First-principles data

Task: estimate the WC result for FePd4Au (Pmmm) (spins parallel).
Answer: maximum local spin moment 3.217 Bohr magnetons

Q: What does PBEsol give for tetragonal CaTaNO2 (P4mm)?
A: The static dielectric constant ε_0 is 30.7.